Computed values

Q: What does RPBE//rev-vdW-DF2 give for Si2H6 adsorbed on Si-terminated PtSi(011) (axes b < a < c) precovered with 4.4 PF3 per nm² (1.58 nm² cell) (remark: the same calculation in rev-vdW-DF2 missed its lab check on clean surfaces; the layer rearranges into a lower form than its reference; the search may have missed a lower arrangement of the layer)?
A: The adsorbate binding energy (negative = attractive) is 0.19 eV and the coverage-induced change in adsorption energy from the clean surface (positive if weaker) is -0.03 eV.

Task: estimate the r2SCAN+rVV10//rev-vdW-DF2 result for the Si₃H₈ adsorbate on the Si termination of TaSi₂(101̄2) with an existing CH₃O adlayer (7.9 CH₃O nm⁻²) (1.53 nm² cell) (remark: the same calculation in rev-vdW-DF2 missed its lab check on clean surfaces; the surface itself rearranges; the layer rearranges into a lower form than its reference; an adsorbed state may be short-lived; it may split as it lands; the layer has a lower arrangement that the search missed; the search may have missed a lower arrangement of the layer; may include a further rebuilding of the surface).
Answer: adsorbate binding energy (negative = attractive) -0.37 eV